Calculated properties

DFT-PBE gives I substituting for Se in wurtzite CdSe (P63mc) (25% I) (remark: doubtful) a net spin magnetisation per cell of 0.095 Bohr magnetons and a maximum local spin moment of 0.022 Bohr magnetons.
DFT-PBEsol gives substitutional chlorine on the oxygen site (ClO) (6-fold site) in tetragonal Sr2HfRuO6 (I4/m) (8.33% Cl doping) a net spin magnetisation per cell of 2.99 Bohr magnetons and a maximum local spin moment of 1.266 Bohr magnetons.
DFT-PBEsol predicts that V substituting for Si (site 1 of 2) in MgZnSi2O6 (R3) (1 in 8) has a net spin magnetisation per cell of 1 Bohr magnetons and a maximum local spin moment of 0.761 Bohr magnetons.
DFT-r2SCAN predicts that C substituting for N (site 1 of 6) in InGaAl4N6 (Cm) (1 in 24) has a net spin magnetisation per cell of 1 Bohr magnetons and a maximum local spin moment of 0.380 Bohr magnetons.
DFT-PBEsol gives substitutional carbon on the nitrogen site (CN) (next to 1 Ga and 3 In) in hexagonal In2GaN3 (P63mc) (16.7% C doping) (remark: doubtful) a net spin magnetisation per cell of 0.205 Bohr magnetons and a maximum local spin moment of 0.092 Bohr magnetons.
DFT-PBEsol gives substitutional indium on the tin site (InSn) in monoclinic SnSi2O6 (C2) (sublattice concentration 1/4) a net spin magnetisation per cell of 1 Bohr magnetons and a maximum local spin moment of 0.126 Bohr magnetons.
DFT-PBEsol predicts that Ti substituting for Al (site 1 of 2) in ScInAl2O6 (R3) (1 in 8) (remark: doubtful) has a net spin magnetisation per cell of 0.926 Bohr magnetons.
PBE+D3(BJ) predicts that substitutional bismuth on the tin site (BiSn) in monoclinic SnGe2O6 (C2/c) (sublattice concentration 1/4) has a net spin magnetisation per cell of 0.993 Bohr magnetons and a maximum local spin moment of 0.171 Bohr magnetons.
DFT-r2SCAN gives substitutional gallium on the tin site (GaSn) in rhombohedral CdSnF6 (R-3) (+3% (0001) epitaxial strain, dopant fraction 1/4) a net spin magnetisation per cell of 1 Bohr magnetons and a maximum local spin moment of 0.145 Bohr magnetons.
RPBE predicts that a neutral tin monovacancy (VSn) in tetragonal SnSiO4 (P-421m) (24-atom supercell) has a net spin magnetisation per cell of 3.952 Bohr magnetons and a maximum local spin moment of 0.333 Bohr magnetons.
LAK predicts that a neutral chlorine self-interstitial (Cl(i)) in tetragonal LaBi2O4Cl (P4/mmm) (32-atom supercell) (remark: doubtful) has a net spin magnetisation per cell of 0.926 Bohr magnetons.
DFT-r2SCAN gives a neutral tin monovacancy (VSn) (site 1 of 2) in hexagonal SnC (P63mc) (32-atom supercell) a net spin magnetisation per cell of 2.001 Bohr magnetons and a maximum local spin moment of 0.412 Bohr magnetons.